{"compound": "Br2 O1", "space_group": "I41/amd", "method": "HISS", "theoretical band gap [eV]": 2.41}
{"compound": "MgGaAlO4", "space_group": "R3m", "method": "DD-PBE0", "theoretical band gap [eV]": 5.87}
{"compound": "Al1 As5 Ga2 In2", "space_group": "I-4m2", "method": "SCAN0", "theoretical band gap [eV]": 1.81}
{"compound": "Cd1 K2 O4 Sn1", "space_group": "I-4", "method": "GW (G0W0 from HSE06)", "theoretical band gap [eV]": 3.89}
{"compound": "chlorine azide (N3Cl)", "space_group": "Cmc21", "system": "under 2 GPa pressure", "method": "rVV10", "theoretical band gap [eV]": 1.76}
{"compound": "As2 Au1 In3 Te2", "space_group": "P-4m2", "method": "hybrid DFT (HSE06)", "theoretical band gap [eV]": 0.16}
{"compound": "As1 Ru1 Te1", "space_group": "P21/c", "system": "[100], [010] shear strain component = +3.6%", "method": "hybrid DFT (HSE06)", "theoretical band gap [eV]": 1.66}
{"compound": "Hf1 S3 Se1 Zr1", "space_group": "Pm", "system": "+1% uniaxial deformation along [001]", "method": "HSE06+D3", "theoretical band gap [eV]": 1.59}
{"compound": "orthorhombic lanthanum tantalate", "system": "+2% uniaxial deformation along [010]", "method": "DFT (r2SCAN)", "theoretical band gap [eV]": 3.91}
{"compound": "F6 Ir1 Li1 Rb2", "space_group": "Fm-3m", "method": "ωB97X", "theoretical band gap [eV]": 10.10}
{"compound": "Al1 Os3", "space_group": "Fm-3m", "method": "TM", "theoretical band gap [eV]": 0.00}
{"compound": "As1 Ba1 Ge1 Rh2", "space_group": "I4mm", "system": "+3% equibiaxial strain in (001), other strain components zero", "method": "HISS+SOC", "theoretical band gap [eV]": 0.00}